* delta-Al₃Ni₂ [P3̄m1], Pb_Al (11-fold site), 1 out of 18: r2SCAN electronic density of states near the Fermi level (within about 0.4 eV) 0.257 states/eV per atom
* FeNb₂Te₆ [C2/m]: PBEsol+DMFT highest long-lived on-site d-electron moment in the paramagnetic (PM) phase 2.346 μB, largest instantaneous d-shell moment m_inst 2.549 μB
* Heusler YCu₂In: r2SCAN+SOC (remark: doubtful: it includes the strain energy of another functional's geometry) E_f -0.37 eV atom⁻¹
* La3InGa [Fmmm]: LDA (VWN) electronic density of states near the Fermi level (within about 0.4 eV) 1.006 states/eV per atom
* Sn₂GeSi [P6̄m2], In_Si, 1 out of 8: BEEF-vdW electronic density of states near the Fermi level (within about 0.4 eV) 0.123 states/eV per atom
* Sr₂CaO₃(101̄0) slab [P3̄m1], 12.3 Å slab: HSE06 surface energy σ 1.62 J/m2
* SrCuP [P-6m2], (11-20) surface, 14.1 Å film: r2SCAN vacuum work function 2.94 eV
* ScLiHfSe₄ [Imma]: BLYP E_f -1.66 eV atom⁻¹